{"compound": "thallium(I) orthovanadate (Tl3VO4)", "space_group": "Imm2", "method": "PBEsol", "Debye temperature from elastic constants [K]": 146.2}
{"compound": "Ag6AsPS6", "space_group": "R3", "method": "rSCAN", "average volume per atom [Å^3/atom]": 21}
{"compound": "RhGa", "space_group": "P2_13", "system": "-1% biaxial strain in the (001) plane", "method": "r²SCAN", "energy relative to the unstrained structure [meV/atom]": 2.810, "mean in-plane stress σ∥ (positive = tensile) [GPa]": -3.062}
{"compound": "CClN", "space_group": "I4mm", "system": "at 1.5 GPa", "method": "r2SCANh", "computed energy band gap [eV]": 6.3}
{"compound": "lanthanum disilicate (La2Si2O7)", "space_group": "P2_1", "method": "r²SCAN", "lowest zone-center optical phonon frequency (negative if imaginary) [cm-1]": 38.71, "one-third of the trace of the high-frequency dielectric tensor": 3.987, "directionally averaged long-wavelength refractive index": 1.997, "experiment": "La2Si2O7 (phase not stated): refractive index 1.752 (at 589 nm, least principal value)"}
{"compound": "PbMnCdF6", "space_group": "P312", "system": "on the lattice of PbMnZnF6", "method": "PBEsol", "electron band mass [m_0]": 0.61}
{"compound": "UCuAs2", "space_group": "P4/nmm", "system": "+0.5% biaxial strain in the (001) plane", "method": "PBEsol", "cell length a [Å]": 3.925, "length of lattice vector c [Å]": 9.264, "mass per unit volume [g/cm3]": 10.51, "average nearest-neighbor distance [Å]": 2.674, "shortest center-to-vertex distance in the As coordination polyhedron [Å]": 2.504, "longest center-to-vertex distance in the As coordination polyhedron [Å]": 2.942, "experiment": "unstrained UCuAs2 (tetragonal, P4/nmm): density 10.04 g/cm³"}
{"compound": "Ba3Ta2O3S4", "space_group": "P6_3", "method": "BEEF-vdW", "average volume per atom [Å^3/atom]": 24}
{"compound": "Ru3AlCo3", "space_group": "R3m", "system": "-3.6% uniaxial strain along [0001]", "method": "PBEsol", "remark": "not the ground state", "computed energy band gap [eV]": 0.0}
{"compound": "dimanganese nitride (Mn2N)", "space_group": "P-31m", "system": "spins 120° order", "method": "PBEsol", "cell length a [Å]": 4.668, "length of lattice vector c [Å]": 4.414, "mass per unit volume [g/cm3]": 7.410, "average nearest-neighbor distance [Å]": 1.904, "experiment": "Mn2N (phase not stated): density 6.572 g/cm³ (X-ray density)"}
{"compound": "Pd6AuCu", "space_group": "P4/mmm", "system": "+1.2% uniaxial strain along [001]", "method": "MACE-MPA-0 (machine-learned potential)", "average volume per atom [Å^3/atom]": 15}
{"compound": "Lu2ScAlO6", "space_group": "C2/m", "system": "+1.5% uniaxial strain along [010]", "method": "r²SCAN", "cell length a [Å]": 9.254, "unit cell dimension b [Å]": 5.446, "length of lattice vector c [Å]": 5.288, "mass per unit volume [g/cm3]": 7.710, "average nearest-neighbor distance [Å]": 1.977, "shortest center-to-vertex distance in the Lu coordination polyhedron [Å]": 2.159}
{"compound": "Cr2ZrS4", "space_group": "C2/m", "system": "spins alternating (010) planes", "method": "PBEsol", "magnetization M [μB per atom]": 0.0}
{"compound": "Ta4Nb7", "space_group": "P-1", "method": "PET-MAD-S 1.6 (machine-learned potential)", "remark": "without LO-TO splitting", "highest-frequency Γ mode without LO–TO splitting [cm-1]": 170}
{"compound": "SrCu2S4", "space_group": "I4_1/a", "method": "r²SCAN", "average volume per atom [Å^3/atom]": 21}
{"compound": "Ag2SrO2", "space_group": "P-3m1", "system": "on the lattice of Na2SrO2", "method": "mBEEF", "DOS near EF (about ±0.2 eV) [states/eV per atom]": 0.225}